{"formula": "ZrPd5", "sg": "Cmmm, no. 65", "xc": "r2SCAN", "electrons per atom (filled shells, Zr 4d)": 2.7, "band centre from the Fermi level (filled shells, Zr 4d) [eV]": -3.25, "electrons per atom (filled shells, Pd 4d)": 9.3, "band centre from the Fermi level (filled shells, Pd 4d) [eV]": -2.89}
{"formula": "Ca5InAl5", "sg": "P-6m2, no. 187", "xc": "r2SCAN", "electrons per atom (filled shells, In 5s)": 1.6, "band centre from the Fermi level (filled shells, In 5s) [eV]": -5.02, "electrons per atom (filled shells, In 5p)": 3.4, "band centre from the Fermi level (filled shells, In 5p) [eV]": -0.94, "electrons per atom (filled shells, Al 3p)": 2.7, "band centre from the Fermi level (filled shells, Al 3p) [eV]": -2.57}
{"formula": "Mn2CrSe3S", "sg": "Cm, no. 8", "xc": "r2SCAN", "electrons per atom (filled shells, S 3p)": 4.8, "band centre from the Fermi level (filled shells, S 3p) [eV]": -3.58}
{"formula": "Ti2Ir3Zn", "sg": "P4/mmm, no. 123", "xc": "r2SCAN", "electrons per atom (filled shells, Ti 3d)": 2.8, "band centre from the Fermi level (filled shells, Ti 3d) [eV]": -3.20, "electrons per atom (filled shells, Ir 5d)": 8.1, "band centre from the Fermi level (filled shells, Ir 5d) [eV]": -3.46, "electrons per atom (filled shells, Zn 3d)": 10, "band centre from the Fermi level (filled shells, Zn 3d) [eV]": -7.39}
{"formula": "TaRu2Te6", "sg": "C2/m, no. 12", "xc": "r2SCAN+rVV10", "electrons per atom (filled shells, Te 5p)": 4.1, "band centre from the Fermi level (filled shells, Te 5p) [eV]": -3.53}
{"formula": "Ba3SrNb2O9", "sg": "P-3m1, no. 164", "xc": "r2SCAN", "electrons per atom (filled shells, Ba 5p)": 5.9, "band centre from the valence band top (filled shells, Ba 5p) [eV]": -10.91, "electrons per atom (filled shells, Nb 4d)": 2.6, "band centre from the valence band top (filled shells, Nb 4d) [eV]": -3.19, "electrons per atom (filled shells, O 2p)": 5.1, "band centre from the valence band top (filled shells, O 2p) [eV]": -1.71}
{"formula": "Na6TeO6", "sg": "R-3", "xc": "r2SCAN", "electrons per atom (filled shells, Te 5s)": 0.7, "band centre from the valence band top (filled shells, Te 5s) [eV]": -8.48, "electrons per atom (filled shells, Te 5p)": 1.3, "band centre from the valence band top (filled shells, Te 5p) [eV]": -4.32, "electrons per atom (filled shells, O 2p)": 5.2, "band centre from the valence band top (filled shells, O 2p) [eV]": -1.42}
{"formula": "LiRh2Zn3", "sg": "Cmmm, no. 65", "xc": "r2SCAN", "electrons per atom (filled shells, Rh 4d)": 8.8, "band centre from the Fermi level (filled shells, Rh 4d) [eV]": -2.21, "electrons per atom (filled shells, Zn 3d)": 10, "band centre from the Fermi level (filled shells, Zn 3d) [eV]": -7.14}
{"formula": "CsVO2(SeO3)", "sg": "P21, no. 4", "xc": "r2SCAN", "electrons per atom (filled shells, Cs 5p)": 6.0, "band centre from the valence band top (filled shells, Cs 5p) [eV]": -5.55, "electrons per atom (filled shells, V 3d)": 3.0, "band centre from the valence band top (filled shells, V 3d) [eV]": -2.58, "electrons per atom (filled shells, Se 4p)": 2.1, "band centre from the valence band top (filled shells, Se 4p) [eV]": -4.51}
{"formula": "Y3BiO7", "sg": "P-1, no. 2", "xc": "r2SCAN", "electrons per atom (filled shells, O 2p)": 4.9, "band centre from the valence band top (filled shells, O 2p) [eV]": -1.80}
{"formula": "ScCo4B4", "sg": "P42/nmc, no. 137", "xc": "r2SCAN", "electrons per atom (filled shells, Sc 3d)": 1.8, "band centre from the Fermi level (filled shells, Sc 3d) [eV]": -2.96, "electrons per atom (filled shells, Co 3d)": 7.8, "band centre from the Fermi level (filled shells, Co 3d) [eV]": -2.56, "electrons per atom (filled shells, B 2p)": 2.7, "band centre from the Fermi level (filled shells, B 2p) [eV]": -4.81}
{"formula": "RbCdInF6", "sg": "Imma", "xc": "r2SCAN", "electrons per atom (filled shells, In 5p)": 0.5, "band centre from the valence band top (filled shells, In 5p) [eV]": -3.26, "electrons per atom (filled shells, F 2p)": 5.7, "band centre from the valence band top (filled shells, F 2p) [eV]": -2.14}
{"formula": "BaSI", "sg": "C2/m, no. 12", "xc": "r2SCAN+rVV10", "electrons per atom (filled shells, Ba 5p)": 6.0, "band centre from the valence band top (filled shells, Ba 5p) [eV]": -12.81, "electrons per atom (filled shells, S 3p)": 4.8, "band centre from the valence band top (filled shells, S 3p) [eV]": -2.61, "electrons per atom (filled shells, I 5p)": 5.7, "band centre from the valence band top (filled shells, I 5p) [eV]": -2.22}
{"formula": "YNi3Sn2", "sg": "P-62m", "xc": "r2SCAN", "electrons per atom (filled shells, Y 4d)": 2.1, "band centre from the Fermi level (filled shells, Y 4d) [eV]": -2.65, "electrons per atom (filled shells, Ni 3d)": 8.9, "band centre from the Fermi level (filled shells, Ni 3d) [eV]": -1.87, "electrons per atom (filled shells, Sn 5s)": 1.4, "band centre from the Fermi level (filled shells, Sn 5s) [eV]": -8.28}
{"formula": "Tl2Ca2USe6", "sg": "C2/m, no. 12", "xc": "r2SCAN+rVV10", "electrons per atom (filled shells, Tl 6s)": 1.9, "band centre from the valence band top (filled shells, Tl 6s) [eV]": -3.86, "electrons per atom (filled shells, Tl 6p)": 1.0, "electrons per atom (filled shells, U 6d)": 2.9, "electrons per atom (filled shells, U 5f)": 2.8, "band centre from the valence band top (filled shells, U 5f) [eV]": -0.88}
{"formula": "MnSbSe2Br", "sg": "Pnma, no. 62", "xc": "r2SCAN+rVV10", "electrons per atom (filled shells, Mn 3d)": 5.3, "band centre from the valence band top (filled shells, Mn 3d) [eV]": -2.84, "electrons per atom (filled shells, Sb 5s)": 1.9, "band centre from the valence band top (filled shells, Sb 5s) [eV]": -8.44, "electrons per atom (filled shells, Sb 5p)": 2.5, "electrons per atom (filled shells, Se 4p)": 4.6}
{"formula": "ordered SnTe0.2S0.8", "sg": "C2/m, no. 12", "xc": "r2SCAN+rVV10", "electrons per atom (filled shells, Sn 5s)": 1.9, "band centre from the Fermi level (filled shells, Sn 5s) [eV]": -6.43, "electrons per atom (filled shells, Sn 5p)": 1.7, "electrons per atom (filled shells, Te 5s)": 1.7, "band centre from the Fermi level (filled shells, Te 5s) [eV]": -12.03, "electrons per atom (filled shells, Te 5p)": 4.3}
{"formula": "Al3Si", "sg": "Pm-3m, no. 221", "xc": "r2SCAN", "electrons per atom (filled shells, Al 3p)": 2.0, "band centre from the Fermi level (filled shells, Al 3p) [eV]": -5.17, "electrons per atom (filled shells, Si 3p)": 2.7, "band centre from the Fermi level (filled shells, Si 3p) [eV]": -4.54}
{"formula": "Pt4Cu3", "sg": "R3, no. 146", "xc": "r2SCAN", "electrons per atom (filled shells, Pt 5d)": 9.1, "band centre from the Fermi level (filled shells, Pt 5d) [eV]": -3.40, "electrons per atom (filled shells, Cu 3d)": 9.8, "band centre from the Fermi level (filled shells, Cu 3d) [eV]": -2.39}
{"formula": "YNi2Si2", "sg": "P4/nmm", "xc": "r2SCAN", "electrons per atom (filled shells, Y 4d)": 2.3, "band centre from the Fermi level (filled shells, Y 4d) [eV]": -2.93, "electrons per atom (filled shells, Ni 3d)": 8.9, "band centre from the Fermi level (filled shells, Ni 3d) [eV]": -2.44, "electrons per atom (filled shells, Si 3p)": 3.0, "band centre from the Fermi level (filled shells, Si 3p) [eV]": -3.67}
{"formula": "RbPu2F7", "sg": "Cmmm, no. 65", "xc": "r2SCAN+U", "electrons per atom (filled shells, Rb 4p)": 6.0, "band centre from the valence band top (filled shells, Rb 4p) [eV]": -11.17, "electrons per atom (filled shells, Pu 6d)": 0.9, "band centre from the valence band top (filled shells, Pu 6d) [eV]": -5.88, "electrons per atom (filled shells, Pu 5f)": 5.2, "band centre from the valence band top (filled shells, Pu 5f) [eV]": -0.37}
{"formula": "RhPt2Zn3", "sg": "P4/mmm, no. 123", "xc": "r2SCAN", "electrons per atom (filled shells, Rh 4d)": 8.8, "band centre from the Fermi level (filled shells, Rh 4d) [eV]": -2.15, "electrons per atom (filled shells, Pt 5d)": 9.3, "band centre from the Fermi level (filled shells, Pt 5d) [eV]": -3.53, "electrons per atom (filled shells, Zn 3d)": 10, "band centre from the Fermi level (filled shells, Zn 3d) [eV]": -7.28}
{"formula": "AgRhF6", "sg": "P21/c, no. 14", "xc": "r2SCAN", "electrons per atom (filled shells, Ag 4d)": 9.4, "band centre from the valence band top (filled shells, Ag 4d) [eV]": -2.36, "electrons per atom (filled shells, Rh 4d)": 6.6, "band centre from the valence band top (filled shells, Rh 4d) [eV]": -3.81, "electrons per atom (filled shells, F 2p)": 5.5, "band centre from the valence band top (filled shells, F 2p) [eV]": -4.03}
{"formula": "ZrCu2Ge2", "sg": "I4/mmm, no. 139", "xc": "r2SCAN", "electrons per atom (filled shells, Ge 4p)": 3.2, "band centre from the Fermi level (filled shells, Ge 4p) [eV]": -4.43}